Simulation summary

* a-Si3N4 with 4.3 NH2/nm² and 4.3 NH/nm², reaction [C6H4N3]* + HfCl4 → Cl* + [C6H4N3]HfCl3 at a full inhibitor layer of benzotriazole (bound by benzotriazole + NH2* → C6H4N3* + NH3; 3.4 per nm²), 1.16 nm² periodic slab, gas held at 10 Pa: transition-state theory on ωB97M-V//r2SCAN+rVV10 (remark: not checked against measurements; its edge-sharing tetrahedra may be unusually reactive; one patch of a glass that a learned potential made; the slab has a lower form; with estimated vibrations) log10 of the net rate per site in s⁻¹ at 150 °C, ignoring competing reactions -14.2, log10 of the net rate per site in s⁻¹ at 250 °C, ignoring competing reactions -11.9, log10 of the net rate per site in s⁻¹ at 350 °C, ignoring competing reactions -10.3
* bare NiAl(110), S atom (bonded to 2 O, and to Ni of the surface) of intact adsorbed SO2, coverage 1.08 per nm²: r2SCAN ΔSCF on r2SCAN+rVV10 geometries (remark: its lab check passed, but had no case like this) S 2p3/2 binding energy (referenced to the Fermi level, calibrated to one measured line) 164.52 eV
* ScCu4In in F-43m, cubic, relaxed using the r2SCAN functional: PBEsol vF (Fermi-surface average) 4.46 ×10⁵ m/s
* a-InGaZnO4 model prepared by cooling at 270 K/ps, Zn atom (bonded to 5 O; 3.87 Å from the defect) at interstitial H (charge -1; as a hydroxyl; nearest metals Zn at 2.2 Å, Zn at 2.3 Å, In at 2.5 Å, In at 2.6 Å and In at 2.7 Å): HSE06 on r2SCAN geometries (remark: such values missed their lab check; a learned potential made the glass; metals trap two of the electrons, and in HSE06 such forms are almost never as stable as charge +1; includes a lasting rearrangement of the glass) ⁶⁷Zn NMR quadrupolar coupling parameter C_Q 20.4 MHz
* Lu-doped monoclinic Hf0.5Zr0.5O2 (P21/c) with Lu on 12.5% of cation sites and charge-compensating vacancies on 3.12% of O sites, cell and ions relaxed to zero stress, single Hf14Zr14Lu4O62 SQS cell: r2SCAN (remark: not checked against measurements) calculated electronic band gap (counting any defect levels) 4.03 eV
* appearance of O⁺ from gaseous AsOI2 under electron impact (co-products: AsI2 + 2 e⁻): CCSD(T)//ωB97X-D3(BJ) (remark: not checked against measurements) thermodynamic energy threshold E_thr at 0 K 16.97 eV
* 2×1-reconstructed Si(001), otherwise H-terminated, reaction SbH3(g) → SbH2* + H* (dissociative adsorption; SbH2 goes to the Ge atom and H to the Si atom) at the two atoms of one dimer (bare Si and bare Ge), slab model with a 2.36 nm² lateral cell: ωB97M-V//r2SCAN+rVV10 (remark: not checked against measurements) adsorption energy prior to reaction, negative for binding -0.91 eV, reaction energy relative to the separated reactants -2.65 eV
* a-WO3 surface (4.1 OH nm⁻²) representing the native oxide of tungsten, reaction O-H* + Ru(EtCp)2 → O-Ru(EtCp)* + EtCpH (Ru(EtCp)2 = bis(ethylcyclopentadienyl)ruthenium) at a full inhibitor layer of trimethoxy(propyl)silane (bound by Si(nPr)(OMe)3 + H* → SiC5H13O2* + CH4O; 2.0 per nm²), 1.46 nm² periodic slab, gas held at 10 Pa: transition-state theory on optB88-vdW//r2SCAN+rVV10 (remark: not checked against measurements; a surface atom is drawn up, over an unknown barrier; no saddle was found; one patch of a glass that a learned potential made; the products lie above the transition state; with estimated vibrations) log10 of the net rate per site in s⁻¹ at 150 °C, ignoring competing reactions -25.6, log10 of the net rate per site in s⁻¹ at 250 °C, ignoring competing reactions -21.0, log10 of the net rate per site in s⁻¹ at 350 °C, ignoring competing reactions -17.9
* gas-phase DEA reaction TaCl4(OSiH3) + e⁻ → TaCl3(OSiH3)⁻ + Cl: PBE0-D3(BJ)//ωB97X-D3(BJ) (remark: not checked against measurements) thermodynamic energy threshold E_thr at 0 K 2.32 eV
* clean Ru(0001) surface, MoO2Cl2 adsorbed on a full inhibitor layer of ethanol (bound by EtOH → C2H5O* + ½ H2; 5.7 per nm²), 1.57 nm² of surface per supercell: r2SCAN+rVV10 (remark: the adsorbed precursor is ionized, so this holds only at about one per cell) smallest separation between an Mo atom of the molecule and an H atom of an inhibitor 3.18 Å, Δz of the precursor's Mo from the undisturbed layer's top heavy atom, positive above it 2.0 Å, total Bader charge of the adsorbed molecule -0.44 e
* gaseous RuH2(PF3)3, name: dihydridotris(trifluorophosphine)ruthenium: ωB97X-D3(BJ) largest H–Ru–P bond angle 176 degrees, smallest angle between two Ru–P bonds at the same Ru atom 101 degrees, maximum P–Ru–P valence angle 153 degrees
* the aqueous oxidation of the Ge-H bond of Ge(GeH3)2F-H (a cluster model of germanium) by HO2⁻, 3 further explicit waters, etchant at 1 mol/L, multistep oxidation: ωB97M-V/SMD//B3LYP-D4 (remark: this method missed its lab check) Eel(reactant complex) − Eel(separated reactants) -36.4 kJ mol⁻¹, Eel(adduct intermediate) − Eel(separated reactants) -76.2 kJ mol⁻¹, ΔE_elec of the product complex vs. separated reactants -448.8 kJ mol⁻¹
* gas-phase reaction Nb(NEtMe)5 → Nb(NHMe)(NEtMe)4 + C2H4: PBE0-D3(BJ) (remark: not checked against measurements) enthalpy of reaction at 298 K 82.8 kJ mol⁻¹, ΔS_rxn at 298 K and 1 bar 182 J/(mol K)
* gas-phase reaction CaEt2 → CaHEt + C2H4: ωB97M-V//PBE0-D3(BJ) (remark: not checked against measurements; the saddle lies below the separated products) ΔH‡ (298 K), one step 73.6 kJ mol⁻¹, single-step Gibbs free energy barrier at 298 K and 1 bar 74 kJ mol⁻¹, single-step Gibbs free energy barrier at 500 K and 1 bar 74 kJ mol⁻¹, single-step Gibbs free energy barrier at 700 K and 1 bar 74 kJ mol⁻¹
* surface reaction CHNH_ads → CH_ads + NH_ads on Mo5Si3(110), Si termination: optB88-vdW//rev-vdW-DF2 (remark: the same calculation in rev-vdW-DF2 missed its lab check) barrier height from the adsorbed reactant to the transition state 1.04 eV
* I-elimination step SiIN(C(CH3)(NCH3))(CH3)(ad) → SiN(C(CH3)(NCH3))(CH3)(ad) + I(ad) on the Ni/Si termination of NiSi(111): r2SCAN+rVV10//rev-vdW-DF2 (remark: the same calculation in rev-vdW-DF2 missed its lab check; the surface itself rearranges) barrier height from the adsorbed reactant to the transition state 0.17 eV